Computed values

1. adsorbate-free Ir (111) facet, surface Ir atom (bonded to 9 Ir, and to Si of the adsorbate; 0.1 Å above the adsorbate-free surface's top heavy atom) beside reacted SiHCl3 (split into Cl2Si (on Ir), H (on Ir) and Cl (on Ir)), surface coverage 0.98 nm⁻²: PBEsol ΔSCF on r²SCAN+rVV10 geometries (remark: its lab check passed, but had no case like this; other products may be lower) core-level Ir 4f7/2 binding energy (from the Fermi level, calibrated to one measured line) 60.48 eV, core-level Ir 4f7/2 binding-energy shift (relative to the substrate's own line) -0.33 eV